Calculated properties

We ran rev-vdW-DF2 on CHNH adsorption on Ni-terminated δ-Ni2Si(100), axes ordered b < a < c and found that its d_min(C–Ni), adsorbate C to surface Ni is 1.88 Å, its d_min(N–Ni), adsorbate N to surface Ni is 1.92 Å, its length of the C–H bond in the adsorbed state is 1.11 Å, its length of the C–N bond in the adsorbed state is 1.30 Å and its length of the N–H bond in the adsorbed state is 1.03 Å.
When CH3CC adsorbed on Ni(111) is calculated with rev-vdW-DF2, the d_min(C–Ni), adsorbate C to surface Ni is 1.81 Å, the d_max(C-C) within the adsorbate is 1.50 Å and the length of the C–H bond in the adsorbed state is 1.10 Å.